Crystal; Case; Functional; Ni-H distance [Å]; Ni-F distance [Å]; F-Ni-H angle [degrees]
gaseous NiHF⁻; doublet, anion of: fluorohydridonickel; ωB97X-D3(BJ); 1.555; 1.850; 172